According to r²SCAN, tetragonal Ta₄NbGeB₂ in I4/mcm has a total magnetic moment per atom of 0.00 μB/atom.
At the r²SCAN+U level, tetragonal Li₄Fe₃AlO₈ in P4̄m2 shows a total magnetic moment per atom of 0.00 μB/atom.